Compound; Functional; Remark; Result
GeSe on WS2; r2SCAN+rVV10 with HSE06 band edges; this method failed a lab check: barrier for holes; valence band offset (WS2 relative to GeSe) -0.826 eV
1L-LaOBr/1L-WSeTe; r2SCAN+rVV10 with HSE06 band edges; this method failed a lab check: barrier for holes; valence band offset (WSeTe relative to LaOBr) 3.28 eV
CaI2 on ZrS2; r2SCAN+rVV10 with HSE06 band edges; this method failed a lab check: barrier for holes; valence band offset (ZrS2 relative to CaI2) 0.0758 eV
BiOCl on PtTe2; r2SCAN+rVV10 with HSE06 band edges; "unreliable, as it has next to no gap; this method failed a lab check: barrier for holes"; valence band offset (PtTe2 relative to BiOCl) 3.59 eV
1L-MgCl2/1L-Cu2WS4; r2SCAN+rVV10 with HSE06 band edges; this method failed a lab check: barrier for holes; valence band offset (Cu2WS4 relative to MgCl2) 2.83 eV
WTe2 on In2Se3-oct; r2SCAN+rVV10 with HSE06 band edges; "unreliable, as it has next to no gap; this method failed a lab check: barrier for holes"; valence band offset (In2Se3-oct relative to WTe2) -1.42 eV
1L-WSe2/1L-MoTe2; r2SCAN+rVV10 with HSE06 band edges; this method failed a lab check: barrier for holes; valence band offset (MoTe2 relative to WSe2) 0.123 eV
1L-MoTe2/1L-WTeSe; r2SCAN+rVV10 with HSE06 band edges; this method failed a lab check: barrier for holes; valence band offset (WTeSe relative to MoTe2) -0.279 eV